{"formula": "Sc5SiS4", "sg": "No. 87", "xc": "phonons alone in r²SCAN, at 300 K", "electron mean free path λ at 300 K (r2SCAN, with any SOC correction) [nm]": 6.4, "intrinsic (phonon-limited) resistivity ρ at 300 K [μΩ-cm]": 22.19}
{"formula": "MgMnTe2", "sg": "I-42d", "case": "temperature: 300", "xc": "r²SCAN", "four-phonon scattering fraction for heat-carrying modes at 300 K from the Boltzmann transport equation with r2SCAN [%]": 26.4, "r2SCAN BTE mean free path Λ_50 at 50% thermal conductivity accumulation at 300 K [nm]": 303.7, "relative increase in r²SCAN κ_lat at T = 300 K on removing phonon-isotope scattering [%]": 2.88}
{"formula": "Mg2GeSiN4", "sg": "No. 31", "xc": "HSE", "calculated direct gap E_g^dir [eV]": 3.97}
{"formula": "(01-12)-oriented Zn3ScAlO6 surface", "sg": "No. 160", "xc": "r²SCAN", "remark": "may be polar", "specific surface energy [J/m^2]": 1.52}
{"formula": "Gd3GaO6", "sg": "No. 36", "xc": "HSE06, on the structure from r²SCAN, of the electrons alone, at long wavelengths", "refractive index anisotropy (Δn)": 0.032, "index of refraction": 1.951}
{"formula": "YAlTeO6", "sg": "P312", "xc": "r²SCAN", "theoretical density [g/cm3]": 5.28, "decomposition energy (negative if stable) [meV atom⁻¹]": -11, "cohesive energy (E_coh) [eV per atom]": 5.60}
{"formula": "rock-salt TiN", "sg": "Fm-3m", "experimental value": "linear thermal expansion coefficient = 9.35 10⁻⁶/K (δ, 293 to 1273 K)", "xc": "fully quasi-harmonic phonons in HSE06 (with r²SCAN's k-mesh correction)", "mean linear thermal expansivity at T = 300 K from fully quasi-harmonic HSE06 phonons [ppm/K]": 7.1}
{"formula": "LaMnFeSi2", "sg": "No. 119", "xc": "r²SCAN+DMFT at 600 K with a fixed double counting", "DMFT-calculated visible light transmission (VLT) through a 10 nm metal layer [%]": 30, "paramagnetic gap from the DMFT optics calculation [eV]": 0.0, "DMFT optical conductivity integrated up to 0.5 eV, normalized to the band-structure value [%]": 66, "α(5000 nm) from DMFT [per μm]": 19.8, "5000 nm optical reflectivity within DMFT [%]": 77, "flat-surface solar absorptivity calculated by DMFT [%]": 48.2}
{"formula": "Cu3In2GaSe6", "sg": "No. 5", "xc": "Boltzmann equation in the hybrid HSE06", "ratio of maximum to minimum directional lattice thermal conductivity at 300 K from the Boltzmann transport equation with HSE06": 1.11, "lattice contribution to the thermal conductivity at 300 K, minimized over direction (Boltzmann equation, HSE06 hybrid functional) [W/mK]": 4.82, "average phonon linewidth-to-frequency ratio at 300 K from the Boltzmann transport equation with HSE06 [%]": 2.70, "average lattice thermal conductivity at 300 K (HSE06) [W/mK]": 5.17}
{"formula": "Ca3AuGe3", "sg": "No. 59", "xc": "HSE06 with spin-orbit coupling", "k-space distance between the Weyl points nearest E_F (HSE06) [Å⁻¹]": 0.00, "log₁₀(n_e/cm⁻³) at 300 K from HSE06": 21.51}
{"formula": "AgHg2BS4", "sg": "No. 31", "xc": "r²SCANh, of the electrons alone, at long wavelengths", "refractive index anisotropy (Δn)": 0.123, "index of refraction": 2.701}
{"formula": "double perovskite Sr2LuBiO6", "xc": "r²SCAN+rVV10", "remark": "with a line 87% as strong at 321 cm⁻¹", "ν of the most intense IR absorption [cm^-1]": 261}
{"formula": "Ca2Au6Si3", "sg": "No. 167", "xc": "r²SCAN", "total magnetic moment per atom [μB/atom]": 0.00}
{"formula": "GeO2", "sg": "No. 43", "experimental value": "GeO2 (rutile, P42/mnm): band gap = 4.68 eV", "xc": "HSE", "calculated direct gap E_g^dir [eV]": 5.59}
{"formula": "Ag2HgSiSe2S2", "sg": "No. 1", "xc": "HSE", "calculated direct gap E_g^dir [eV]": 2.03}
{"formula": "Rh4Zn3Sn", "sg": "No. 229", "xc": "r²SCAN", "total magnetic moment per atom [μB/atom]": 0.00}